## clean GaN(10$\bar{1}$0) surface, ordered monolayer of the thiol C10H5F17S (R-SH → RS* + H*, R = 1H,1H,2H,2H-perfluorodecyl, H* on a surface anion), surface density 3.04 molecules per nm², 1 in each cell
rev-vdW-DF2 results
remark: this kind of calculation missed its lab check; such changes were mostly too negative
work function shift ΔΦ on coating (vacuum-level step, excluding band bending): 0.16 eV

## bare Ag(111) surface, reaction MoCl5 → MoCl4* + Cl* (dissociative adsorption), lateral cell area of 1.15 nm²
transition-state theory on rev-vdW-DF2//r2SCAN+rVV10 results
remark: r2SCAN+rVV10 missed its lab check on barriers
log10 of the rate coefficient in s⁻¹ for crossing the barrier out of the adsorbed state at 100 °C: 7.7
log10 of the rate coefficient in s⁻¹ for crossing the barrier out of the adsorbed state at 200 °C: 8.8
log10 of the rate coefficient in s⁻¹ for crossing the barrier out of the adsorbed state at 300 °C: 9.5
log10 of the rate coefficient in s⁻¹ for crossing the barrier out of the adsorbed state at 400 °C: 10.0